Simulation summary

KNa2BN2 (space group I4/mmm)
functional: hybrid DFT (HSE06)
V/N: 15.3 Å³ per atom

Ta2MoBC2 (space group Cmcm)
functional: DFT-PBEsol
V/N: 10.7 Å³ per atom

KAuS2 (space group C2/m)
functional: r2SCAN+rVV10
V/N: 27.1 Å³ per atom

Pd5InSi (space group P4/mmm)
functional: DFT (r2SCAN)
V/N: 15.7 Å³ per atom

potassium tetrabromoplatinate(II) (space group P4/mmm)
functional: r2SCAN+rVV10
V/N: 32.5 Å³ per atom

PbAcTe (space group I4/mmm)
functional: DFT (r2SCAN)
V/N: 36.1 Å³ per atom

Y2MgAgPb2 (space group Immm), no spin
functional: DFT (r2SCAN)
V/N: 25.7 Å³ per atom

filled skutterudite SrRu4Sb12
functional: DFT (r2SCAN)
V/N: 24.1 Å³ per atom